{"compound": "monoclinic Ba2SrZn3O6", "space_group": "C2, No. 5", "method": "r2SCAN", "aggregate shear-wave velocity VS [km/s]": 2.536, "Debye temperature from elastic constants [K]": 334.6}
{"compound": "monoclinic potassium tetrabromozincate", "space_group": "P2_1/m, No. 11", "method": "PBEsol", "calculated width of the largest electronic gap close to EF [eV]": 3.615, "calculated HOMO-LUMO gap [eV]": 3.615}
{"compound": "tetragonal MgCdZn2O4", "space_group": "I-4, No. 82", "system": "V_Zn^{0} center (site 1 of 2), 32-atom supercell, referenced to the pure elements", "method": "MS0", "remark": "doubtful: it includes the strain energy of another functional's geometry", "energy of formation [eV]": 5.22}
{"compound": "tetragonal MgW4Ir5", "space_group": "P4/mmm, No. 123", "method": "HISS", "calculated band gap [eV]": 0.00}